Computed values

At the PBEsol level, Ni₈CoFe (P4/m, tetragonal) shows a near-Fermi-level density of states (DOS, window half-width ≈ 0.4 eV) of 1.228 states/eV per atom, a spin polarization near the Fermi level of -60.06 %, a modulus of rigidity (Hill average) of 109.6 GPa, a Hill-averaged Young's modulus of 283.6 GPa, a Γ-point frequency of the computational cell's topmost phonon branch of 287.7 cm^-1 and a largest atomic spin magnetic moment of 2.724 μ_B. At the r²SCAN+rVV10 level, Cu₄Nb (I4/m, tetragonal) shows a calculated electronic band gap of 0.00 eV. According to r²SCAN+SOC, the (112̄0) facet of HgCaO₂ (R3̄m, rhombohedral) (3.6 Å film) (remark: doubtful: it includes the strain energy of another functional's geometry) has a surface energy of 0.56 J m-2. At the PBEsol level, La5NO2Se2S2 (C2/m) shows an electron effective mass m* of 1.10 m₀. According to r²SCAN+D3(BJ)-ATM, the (101) facet of Cu₂NbZr₃ (P4/mmm, tetragonal) (9.3 Å film) has a WF of 3.66 eV. According to HISS, the (001) facet of NiSeS (P2₁3, cubic) (8.5 Å film) (remark: doubtful) has an EA of 4.79 eV. At the HSE06 level, Cu3Ge (Pm-3m) (remark: doubtful: it includes the strain energy of another functional's geometry) shows an enthalpy of formation of 0.00 eV atom⁻¹. At the PBEsol level, a vanadium-for-silicon substitution in chalcopyrite CdSiSb₂ (1 in 8) (remark: doubtful) shows a substitution energy E_sub of 1.16 eV. According to TM, a tin-for-indium substitution in InAu₅Mn (P4/mmm, tetragonal) (1 in 4) has a near-Fermi-level density of states (DOS, window half-width ≈ 0.4 eV) of 0.429 states/eV per atom, a spin polarization near the Fermi level of -23.31 %, a total spin moment m_s of the cell of 17.83 μ_B and a largest atomic spin magnetic moment of 4.139 μ_B. At the r2SCAN level, a sulfur-for-bromine substitution (next to 3 Na and 3 Sn) in a sheet of SnNaBr₃ (1 in 12) shows a substitution energy E_sub of 1.81 eV. At the HSE06 level, a neutral S vacancy (site 1 of 4) in Sn3PtS6Te2 (Cm) (24-atom cell) shows a calculated largest spacing between adjacent energy levels near the Fermi level of 0.416 eV and a calculated energy of the lowest unoccupied state relative to the highest occupied state of 0.416 eV. According to SevenNet-l3i5 (machine-learned potential), Rh₃W (Pmmn, orthorhombic) has a minimum optical phonon frequency ω_min at the Γ point (imaginary modes negative) of 57.19 cm^-1.